Calculated properties

r2SCAN gives Cu substituting for Ru at the Σ3 (112)[1-10] symmetric tilt grain boundary in CsCl-type RuAl (solute coverage of 1.15 nm⁻²) (remark: not checked against measurements) a lowest segregation energy relative to the same kind of site in bulk RuAl (negative if bound) of -0.11 eV.